Calculated properties

MgRuAs in P-62m / r²SCAN+SOC / mean density of states in a window of roughly ±0.2 eV centred on E_F 0.386 states/eV per atom